Calculated properties

According to transition-state theory on r2SCAN+rVV10, the reaction Ru(tmm)(CO)3 → Ru(tmm)(CO)2* + CO* (Ru(tmm)(CO)3 = tricarbonyl(trimethylenemethane)ruthenium) at a full inhibitor layer of imidazole (bound by imidazole → C3H3N2* + ½ H2; 4.4 per nm²) on bare Ru(0001) slab (10 Pa gas pressure, 1.57 nm² cell) (remark: not checked against measurements; a spectator ligand has slipped on or left its metal; the inhibitors move aside, over an unknown barrier; with estimated vibrations) has a log10 of the pre-exponential factor for the reaction from the adsorbed state in s⁻¹ at 250 °C of 12.5 and a log10 of the rate constant from the adsorbed state in s⁻¹ at 250 °C of -11.1. At the r2SCAN+rVV10 level, H2 adsorbed on a full inhibitor layer of aniline (bound by aniline → C6H6N* + H*; 4.5 per nm²) on clean C54-TiSi2(001) (1.57 nm² periodic slab model) (remark: the slab has a lower form) shows a shortest H–Ti distance between the molecule and the surface (H in the molecule, Ti in the surface) of 2.02 Å, a maximum H–H bond elongation in the adsorbed molecule relative to the free molecule of 6 % and a net charge of the adsorbed molecule by Bader charge analysis of -0.06 e. According to transition-state theory on r2SCAN+rVV10, tricarbonyl(trimethylenemethane)ruthenium adsorbed on a full inhibitor layer of ethanol (bound by EtOH + OH* → C2H5O* + H2O; 4.5 per nm²), less one molecule per cell, on hydroxylated m-ZrO2(-111) with 4.5 × 10¹⁴ bridging OH/cm² (10 Pa gas pressure, 1.33 nm² cell) (remark: not checked against measurements; with estimated vibrations) has a log10(equilibrium coverage) of the molecularly adsorbed species at 250 °C, as a fraction of sites and with reactions neglected of -5.3. At the r2SCAN+rVV10 level, the reaction Ru(PhEt)* + H2 → Ru(H2)* + PhEt on amorphous MoO3 with 4.1 OH per nm² (a model of molybdenum's native oxide), carrying the product of Ru(PhEt)(Et-chd) → Ru(PhEt)* + Et-chd (1.46 nm² periodic slab model) (remark: not checked against measurements; a lower path may exist; a structure isn't fully relaxed; from a constrained structure, not a true saddle; includes a rearrangement of the surface; its electronic state is in doubt; one patch of a glass that a learned potential made; the precursor's own reaction is doubtful) shows an activation barrier relative to the adsorbed state of 0.85 eV. According to optB88-vdW//r2SCAN+rVV10, the reaction C2H5S2* → C2H5S* + S* at a full inhibitor layer of 1,2-ethanedithiol (bound by ethanedithiol → C2H5S2* + ½ H2; 6.1 per nm²) on bare Cu(111) slab (1.48 nm² periodic slab model) (remark: r2SCAN+rVV10 missed its lab check on layers' densities and losses; a surface atom is also pulled from its site) has a ΔE‡ of 0.99 eV. At the transition-state theory on optB88-vdW//r2SCAN+rVV10 level, the reaction Hf(NMe2)4 → C8H23HfN4* + H* (by C-H scission, on the surface's metal atoms; Hf(NMe2)4 = tetrakis(dimethylamido)hafnium) at a full inhibitor layer of aniline (bound by aniline → C6H6N* + ½ H2; 3.9 per nm²), less one molecule per cell, on bare cubic TaN(100), distorted (1.54 nm² cell, gas at 10 Pa) (remark: not checked against measurements; from a constrained structure, not a true saddle; its electronic state is in doubt; the ideal slab's distortion is peculiar to this cell; with estimated vibrations) shows an Arrhenius Ea of the reaction from the adsorbed state at 250 °C of 1.17 eV, a log10 of the rate constant from the adsorbed state in s⁻¹ at 250 °C of -4.7, a log10 kr (reverse reaction, kr in s⁻¹) at 250 °C of -7.0 and a log10 of the reaction probability per impingement at T = 250 °C of -12.8. At the transition-state theory on rev-vdW-DF2//r2SCAN+rVV10 level, RuO4 adsorbed on a full inhibitor layer of 1-hexyne (bound by BuCCH → C6H9* + ½ H2; 5.6 per nm²) on pristine TiN(100) (1.78 nm² periodic slab model) (remark: not checked against measurements; it binds more strongly between the inhibitors; its electronic state is in doubt; the adsorbed precursor is ionized, so this holds only at about one per cell; with estimated vibrations) shows an Arrhenius activation energy of molecular desorption at 250 °C of 0.58 eV, a log10(k_des/s⁻¹) for molecular desorption at 150 °C of 8.5, a log10(k_des/s⁻¹) for molecular desorption at 250 °C of 9.8 and a log10(k_des/s⁻¹) for molecular desorption at 350 °C of 10.7. At the transition-state theory on rev-vdW-DF2//r2SCAN+rVV10 level, the reaction Ru(chd)(CO)2* + H2 → Ru(chd)(CO)2(H2) (which leaves the surface) on β-Si3N4(0001) with 6.0 OH and 6.0 NH per nm², carrying the product of Ru(chd)(CO)3 → Ru(chd)(CO)2* + CO (10 Pa gas pressure, 1.50 nm² cell) (remark: not checked against measurements; the reference surface relaxed to a lower form; the slab has a lower form) shows a log10 of the net rate per site in s⁻¹ at 150 °C, ignoring competing reactions of -0.6, a log10 of the net rate per site in s⁻¹ at 250 °C, ignoring competing reactions of 0.3, a log10 of the net rate per site in s⁻¹ at 350 °C, ignoring competing reactions of 1.0 and a log10 of the net rate per site in s⁻¹ at 450 °C, ignoring competing reactions of 1.5. According to optB88-vdW//r2SCAN+rVV10, the reaction AlMe2(OiPr) → AlMe(OiPr)* + Me* (AlMe2(OiPr) = isopropoxodimethylaluminium) on disordered RuO2 layer on Ru(0001), with 3.8 OH per nm² (a model of ruthenium's native oxide) (1.57 nm² periodic slab model) (remark: not checked against measurements; a structure isn't fully relaxed; its electronic state is in doubt; one patch of a glass that a learned potential made; the reference surface relaxed to a lower form) has a reaction energy to the adsorbed products, relative to the separated reactants of -3.34 eV. At the HSE06-D3(BJ)//r2SCAN+rVV10 level, the reaction Si-H* + RuO4 → Si-(RuO4·H)* on Si(110), with one H on each top Si atom (1.25 nm² cell) (remark: not checked against measurements) shows a reaction energy to the adsorbed products, relative to the separated reactants of -3.67 eV. At the transition-state theory on HSE06-D3(BJ)//r2SCAN+rVV10 level, the reaction O-H* + MoCl5 → O-MoCl4* + HCl at a full inhibitor layer of benzoic acid (bound by PhCOOH + OH* → C7H5O2* + H2O; 3.4 per nm²) on amorphous SiO2 with 4.1 OH per nm² (1.45 nm² cell, gas at 10 Pa) (remark: not checked against measurements; a higher saddle may lie on the way; one patch of a glass that a learned potential made; the slab has a lower form; with estimated vibrations) shows a log10 of the rate constant from the adsorbed state in s⁻¹ at 400 °C of -11.8. At the rev-vdW-DF2//r2SCAN+rVV10 level, TaCl5 adsorbed on a full inhibitor layer of aniline (bound by aniline → C6H6N* + ½ H2; 2.7 per nm²), less one molecule per cell, on bare W(110) slab (1.48 nm² periodic slab model) (remark: not checked against measurements) shows an adsorption energy for molecular (undissociated) adsorption, negative if favorable of -3.35 eV.